First-principles data

## Fe9Co2Ni [P4/mmm]
SevenNet-0 (machine-learned potential) results
Voigt–Reuss–Hill shear modulus: 45.75 GPa
modulus of elasticity (Hill average): 127.8 GPa
elastic stiffness c11: 327.7 GPa
elastic stiffness c12: 106.9 GPa
elastic stiffness c13: 194.2 GPa
elastic stiffness c33: 215.3 GPa

## YSeCl [Pmmn]
rev-vdW-DF2 results
Voigt–Reuss–Hill shear modulus: 14.34 GPa
modulus of elasticity (Hill average): 36.72 GPa
Poisson's ratio (Voigt–Reuss–Hill average): 0.280

## Ba7Bi3O2 [I4/mmm]
SevenNet-l3i5 (machine-learned potential) results
Voigt–Reuss–Hill shear modulus: 8.91 GPa
modulus of elasticity (Hill average): 23.70 GPa
elastic stiffness c11: 33.11 GPa
elastic stiffness c12: 19.84 GPa
elastic stiffness c13: 17.43 GPa
elastic stiffness c33: 33.89 GPa

## Cr7Ga3 [C2/m]
MACE-MPA-0 (machine-learned potential) results
Voigt–Reuss–Hill shear modulus: 43.53 GPa
modulus of elasticity (Hill average): 117.0 GPa
Poisson's ratio (Voigt–Reuss–Hill average): 0.344
polycrystalline longitudinal sound velocity: 5.002 km/s
transverse elastic wave velocity in the polycrystal: 2.439 km/s
ΘD (elastic): 346.9 K

## TiZr2Ru4Ge2Si2 [Immm]
PET-OMAD-S (machine-learned potential) results
Voigt–Reuss–Hill shear modulus: 73.40 GPa
modulus of elasticity (Hill average): 194.5 GPa
Poisson's ratio (Voigt–Reuss–Hill average): 0.325
polycrystalline longitudinal sound velocity: 5.893 km/s
transverse elastic wave velocity in the polycrystal: 3.001 km/s
ΘD (elastic): 401.7 K

## ZrCo2In [Fm-3m]
PET-OMat-S (machine-learned potential) results
Voigt–Reuss–Hill shear modulus: 73.32 GPa
modulus of elasticity (Hill average): 187.3 GPa
elastic stiffness c11: 225.5 GPa
elastic stiffness c12: 97.69 GPa
elastic stiffness c44: 80.35 GPa
Poisson's ratio (Voigt–Reuss–Hill average): 0.278

## Tl3ClBr2 [P-3m1]
SevenNet-l3i5 (machine-learned potential) results
Voigt–Reuss–Hill shear modulus: 5.67 GPa
modulus of elasticity (Hill average): 15.49 GPa
elastic stiffness c11: 26.75 GPa
elastic stiffness c12: 14.49 GPa
elastic stiffness c13: 17.03 GPa
elastic stiffness c33: 23.21 GPa

## CoNi2Si3 [P4/mmm]
SevenNet-0 (machine-learned potential) results
remark: doubtful: it relaxed to a cell whose proportions differ from the given one's by over 8%
Voigt–Reuss–Hill shear modulus: 35.18 GPa
modulus of elasticity (Hill average): 99.89 GPa
elastic stiffness c11: 260.1 GPa
elastic stiffness c12: 237.9 GPa
elastic stiffness c13: 169.9 GPa
elastic stiffness c33: 228.1 GPa